First-principles data

Q: What does r2SCAN+rVV10 give for the reaction SiCl4 → SiCl3* + Cl* (dissociative adsorption) on bare Si(100), with buckled dimers (p(2×2)) (1.18 nm² supercell)?
A: The Si-Si distance at the transition state (a bond that the reaction forms) is 2.41 Å, the saddle-point distance R(Cl···Si) of the bond formed in the reaction is 3.07 Å and the saddle-point distance R(Si···Cl) of the bond broken in the reaction is 2.17 Å.